[HSE06 on r2SCAN geometries] melt-quenched amorphous InGaZnO4 (quench rate 3 K/ps), O atom (bonded to 2 In and 1 Zn at 1.93 to 2.10 Å), quenched structure 3, no defects (remark: such values missed their lab check; a learned potential made the glass): ¹⁷O quadrupole coupling constant (C_Q) = 4.57 MHz